At the LDA (VWN) level, W4S5Se3 (Pm) (Pm ordered phase, 25% dissimilar pairs) (remark: doubtful: it includes the strain energy of another functional's geometry) shows an energy relative to the Pm order with 35% unlike pairs of -1.019 meV/atom.